Compound  Method  Remark  Distance to the nearest Nb atom (at the easiest hop's saddle) [Å]  Height above the clean surface's outermost atom (at the easiest hop's saddle) [Å]  Bader charge (at the easiest hop's saddle) [e]  Magnitude of its Hirshfeld spin moment (at the easiest hop's saddle) [μB]
Ni_1 on Nb(100)  r2SCAN+rVV10  the program warned about an electronic state  2.29  0.83  -0.89  0.04